Simulation summary

DFT (PBEsol) gives NiAs-type barium oxide (P63/mmc) (pressurized to 12 GPa) a theoretical bandgap energy of 2.20 eV. Experimentally, BaO (Fm-3m) at ambient pressure has a band gap of 4.2 eV (single crystal).

HSE06 hybrid DFT predicts that MgCdHg2Te4 (P3m1) has a theoretical bandgap energy of 0.76 eV.

DFT-LDA predicts that Nb3Pb2 (P4/mbm) has a theoretical bandgap energy of 0.00 eV.

optB88-vdW+SOC gives tetragonal yttrium disilicide a theoretical bandgap energy of 0.00 eV. When YSi2 (phase not stated) is measured, the band gap is 0 eV (metallic, no gap).